## gaseous [YPh3]2
PBE0-D3(BJ) results
shortest Y-C distance, centre to ligand: 2.309 Å
d_max(Y-C), center to ligand: 2.776 Å
IAO atomic charge at the Y center: 1.14 e
net Bader charge on the Y center: 2.00 e
through-space distance between the two central atoms: 4.108 Å

## gaseous [Y(nPr)3]2
PBE0-D3(BJ) results
shortest Y-C distance, centre to ligand: 2.339 Å
d_max(Y-C), center to ligand: 2.532 Å
IAO atomic charge at the Y center: 1.16 e
net Bader charge on the Y center: 1.97 e
through-space distance between the two central atoms: 3.365 Å

## gaseous YCp2(vinyl)
PBE0-D3(BJ) results
shortest Y-C distance, centre to ligand: 2.321 Å
d_max(Y-C), center to ligand: 2.635 Å
IAO atomic charge at the Y center: 1.21 e
net Bader charge on the Y center: 1.95 e